First-principles data

Q: What does GW (G0W0 from r²SCAN) give for a 2D form of Al₂Si₂P₃Br₃ (P31m, trigonal) (1L)?
A: The calculated E_g^dir is 4.247 eV.

Q: What does PBEsol+DMFT give for Ba2RhNi (R3m)?
A: The calculated electronic band gap is 0.00 eV.